First-principles data

Within HSE06, PuTiBr6 [C2/m] is found to have a magnitude of the largest Pu magnetic moment within atomic spheres of 4.81 μB and a magnitude of the largest Ti magnetic moment within atomic spheres of 0.87 μB.